First-principles data

We ran r²SCAN on interstitial B at the coincidence interface of Al-terminated θ-CuAl2(001) with TiN(001) (one solute atom per 0.72 nm², matched at 1:4 surface cells, rotated by 0°, TiN strained by 0.3% and 0.3%) (remark: not checked against measurements; an idealized interface, with no sites tried inside the TiN) and found that its E_seg,FS (interstitial site in bulk CuAl2, solute on the CuAl2 fracture surface, negative if favourable) is -0.03 eV.
When interstitial N at the coincidence interface of Al-terminated θ-CuAl2(001) with two sheets of graphene (one solute atom per 1.08 nm², matched at 3:20 surface cells, rotated by 15°, graphene strained by 3.5% and -0.4%) is calculated with r²SCAN+rVV10 (remark: not checked against measurements; an idealized interface, with no sites tried inside the graphene; may not be fully relaxed), the free-surface segregation energy from an interstitial site in bulk CuAl2 (negative if bound) (solute on the graphene fracture surface) is 5.57 eV.